First-principles data

Al vacancy in Ru2Al3 (I4/mmm) was studied in PBEsol (remark: the same calculation in r2SCAN missed its lab check on diffusion in compounds; a lower path may exist; uses lower magnetic states in which it wasn't relaxed), where its migration energy Em (∥ c) equals 2.01 eV and its c-axis diffusion activation energy Q, E_f + Em, stoichiometric composition at 300 °C equals 4.24 eV.
Within HSE06, a threefold-coordinated Ge site (two Ge neighbors, one O neighbor) with F added to its dangling bond near the GeO2/Ge(001) boundary (0.8 Å into the Ge from interface 1) (remark: one site in one model; the site was built around H, so may be tight; a lower structure may be missing; not checked against measurements) is found to have a binding energy (positive = bound) relative to interstitial F located 7.5 Å into the Ge, with the Fermi level at the Ge valence band maximum of 2.08 eV, an Eb (relative to F_i at 7.5 Å depth in Ge, EF = EV + Eg/2 of Ge, positive if bound) of 1.87 eV and a binding energy Eb vs. F_i located 7.5 Å into the Ge (EF at the Ge CBM, positive = bound) of 1.21 eV.
Within transition-state theory on rev-vdW-DF2//r²SCAN+rVV10, the reaction Ru(EtCp)(dmpd) → C14H19Ru* + H* (by C-H scission; Ru(EtCp)(dmpd) = (2,4-dimethylpentadienyl)(ethylcyclopentadienyl)ruthenium) at a full inhibitor layer of 3-hexyne (bound by hexyne → C6H9* + ½ H2; 3.2 per nm²) on bare Ru(0001) (1.57 nm² cell, gas at 10 Pa) (remark: not checked against measurements; with estimated vibrations) is found to have an Arrhenius Ea of the reaction from the adsorbed state at 250 °C of 2.17 eV, a log10(k/s⁻¹) from the adsorbed state at 250 °C of -6.9 and a decadic logarithm of the reaction probability per incident molecule at 250 °C of -21.0.
Within HSE06//r²SCAN+rVV10, originally adsorbate-free Si(100) with buckled dimer rows in p(2×2) order, with 5.1 F nm⁻² added by adsorption (1.18 nm² cell) (remark: r2SCAN+rVV10 missed its lab check on level shifts) is found to have an energy of the slab's highest occupied electronic state, with the vacuum level at zero of -6.58 eV and a conduction band minimum of the slab relative to vacuum of -5.22 eV.
Within r2SCAN, a Si dangling bond (backed by three C) near the interface of SiO2 on 4H-SiC(1-100) (0.3 Å into the 4H-SiC from interface 1) (remark: one site in one model; the same calculation in HSE06 failed its lab check) is found to have an effective U for charge state 0 of 1.45 eV.
the second transition state in the aqueous cleavage of the Ta-N bond of TaO(OH)2-NHTaO(OH)2 (a cluster model of the oxidised surface of a nitride of Ta) by HF2⁻ (3 further explicit waters, etchant at 1 mol/L, a path on which the metal first binds the new group; at this point: Ta-N breaks and H transfer) was studied in B3LYP-D4/C-PCM, where its Ta-N bond distance (bond to the leaving group) equals 3.522 Å and its imag. freq. (abs. value) equals 48 cm^-1.
Within HSE06, Mg on Zn's site next to a vacancy of Zn in wurtzite ZnO (P63mc) (charge +1, spin 3/2, about Cs symmetry, nucleus: Zn with 4 O at 1.94 to 2.00 Å, 2.0 Å from the atom with the most spin, mean of 2 alike, the lower in isotropic coupling's size of 2 such) is found to have a quadrupole coupling constant of ⁶⁷Zn of 16.8 MHz, a quadrupolar asymmetry parameter ηQ of 0.31, a ∫(ρ↑ − ρ↓) dV over the atom's Voronoi cell of 0.005 electrons, a local s-channel spin population (PAW-sphere projection) of -0.005 electrons, a PAW-sphere p spin population of the atom of -0.006 electrons and a d-projected spin magnetization within the atom's PAW sphere of 0.016 electrons.
Within harmonic transition-state theory on r²SCAN+rVV10//rev-vdW-DF2, SiClF3* → SiF3* + Cl* on the Si-terminated Mo5Si3(110) surface (remark: the same calculation in rev-vdW-DF2 missed its lab check on barriers) is found to have a log10 k_fwd (s⁻¹) at 200 °C of 6.1, a log10 k_fwd (s⁻¹) at 300 °C of 7.1, a log10 k_fwd (s⁻¹) at 400 °C of 7.8, a 300 °C reverse rate constant per site at unit coverages, log10(k/s⁻¹) of -4.4 and a reactive sticking coefficient at 300 °C (log10) of -6.2.
3-atom Sn cluster on α-cristobalite SiO2(101) with 4.9 F per 100 Å² (lowest form found, unreacted with the surface) was studied in r²SCAN+rVV10 (remark: this method missed its lab check), where its Eb = [n E_adatom/slab − E_cluster/slab − (n − 1) E_slab]/n equals 1.71 eV, its single-atom removal energy, referenced to an isolated adatom on the surface equals 2.87 eV and its E_bind per atom, free-atom reference (positive = stable) equals 2.00 eV.
Within RPBE//r²SCAN+rVV10, the reaction O(g) → O(surface) on initially bare Pt(111), after adsorbing 1.2 O per nm² (0.80 nm² cell) (remark: r2SCAN+rVV10 missed its lab check; r2SCAN+rVV10's magnetism here may be an artefact) is found to have a coverage-averaged reaction energy, 0 → this coverage of -3.70 eV.
Within HSE06 ΔSCF on r²SCAN+rVV10 geometries, an F atom (bonded to W, and to Hf of the surface; one of 2 alike) of intact adsorbed WF6 on clean (-111) face of HfO2 in the monoclinic phase (coverage 0.76 per nm²) (remark: not checked against measurements; at best metastable, as a reacted form is lower) is found to have a F 1s core-level shift with respect to W-bound F in gaseous WF6 of -3.23 eV.
A Zn atom (bonded to 5 O; 3.73 Å from the defect) at an O vacancy (charge 0; the missing O was bonded to 1 In and 2 Ga; nearest metals Ga at 1.7 Å, In at 2.0 Å, Ga at 2.1 Å, Ga at 3.0 Å and Zn at 3.3 Å) in amorphous InGaZnO4 (cooled at 270 K/ps) was studied in LAK on r²SCAN geometries (remark: such values missed their lab check; a learned potential made the glass), where its QCC C_Q for Zn-67 equals 26.8 MHz.